Simulation summary

When V₃P [P4₂/n] (non-spin-polarized) is calculated with r2SCAN meta-GGA, the formation energy is -0.7 eV per atom.
We ran r2SCAN meta-GGA on TaGaO₂ [Cmmm] and found that its density is 7.24 g/cm³, its energy above competing phases is 167 meV/atom, its cohesive energy is 6.16 eV/atom and its states at Fermi level is 0.18 per eV per atom.
We ran r2SCAN+U on FeMnF₆ [C2/c] and found that its density is 3.71 g/cm³ and its energy above competing phases is 15 meV/atom.
We ran r2SCAN meta-GGA on MoSc₂N₄ [Fd-3m] and found that its density is 4.73 g/cm³ and its cohesive energy is 6.01 eV/atom.
When Ir₂ScFe₃O₉ [P6₃/mcm] is calculated with HSE06 hybrid DFT, the calculated band gap is 1.8 eV.
When MnAl2Sn [P-1] is calculated with r2SCAN meta-GGA, the formation energy is -0.1 eV per atom.
We ran HSE06 hybrid DFT on MnCs₂H₉ [P6₃/mmc] and found that its calculated band gap is 4.8 eV.
We ran r2SCAN meta-GGA on AlNi₁₈O₃₈ [R-3] and found that its density is 4.86 g/cm³, its cohesive energy is 4.38 eV/atom and its states at Fermi level is 0.32 per eV per atom.
We ran DFT (PBEsol) on Nb₂CN [P6₃/mmc] and found that its shear modulus is 210 GPa and its Young's modulus is 517 GPa.
When Li2PtO2 [Immm] is calculated with r2SCAN meta-GGA, the net magnetic moment is 0.0 μB per atom.
We ran r2SCAN meta-GGA on TiMg₃O₅ [C2/c] and found that its density is 3.63 g/cm³, its energy above competing phases is 25 meV/atom and its cohesive energy is 5.77 eV/atom.
We ran r2SCAN+rVV10 on TaO₅N [P-1] and found that its volume is 13 Å³ per atom.
When a Fe₉Hf₂Th(0001) slab [P6₃/mmc] is calculated with r2SCAN meta-GGA, the surface energy is 2.1 J/m².
We ran r2SCAN meta-GGA on WIn₃O₆ [R-3] and found that its formation energy is -1.8 eV per atom.
We ran r2SCAN meta-GGA on an Os₈TaC(010) slab [Cmcm] and found that its surface energy is 3.2 J/m².
When TiGa₂O₄Se [Pbcm] is calculated with r2SCAN+U+rVV10, the calculated band gap is 0.0 eV.
We ran r2SCAN+U on FeSrSiO₄ [Pnma] and found that its volume is 14 Å³ per atom.
When MnCuGeO₄ [Pnma] is calculated with r2SCAN+U, the net magnetic moment is 0.0 μB per atom.
We ran r2SCAN+rVV10 on Be₄MgSe₅ [P2₁] and found that its net magnetic moment is 0.0 μB per atom.
We ran r2SCAN meta-GGA on HfUGd₂O₈ [R-3m] (remark: the magnetic order is undecided) and found that its largest atomic moment is 6.83 μB, its magnetisation is 0.00 T and its lead of parallel spins over the best other order is -0.9 meV per magnetic atom.
When FeYC [P4₂/mmc] (double counting: fixed, bands: r2scan, kelvin: 600) is calculated with r2SCAN+DMFT at 600 K with a fixed double counting, paramagnetic, the paramagnet's gap by DMFT is 0.0 eV.
We ran r2SCAN meta-GGA on NbSc₂O₅ [C2/m] and found that its density is 4.30 g/cm³ and its cohesive energy is 6.95 eV/atom.
We ran r2SCAN meta-GGA on Sr₄O₆S₂ [P-1] and found that its net magnetic moment is 0.0 μB per atom.
We ran r2SCAN+U+rVV10 on Ti2SnO4 [P21/c] and found that its net magnetic moment is 0.0 μB per atom.